the reaction CHCHCHC* + O* → CCHCHC* + OH* on Ru(10-11) by rev-vdW-DF2 (remark: this method missed its lab check) → transition-state energy relative to the separately adsorbed reactants 1.41 eV